crystal & space group & method & volume [Å³/atom] \\
\hline
V$_2$S$_3$Se & Pm & r2SCAN+rVV10 & 18.3 \\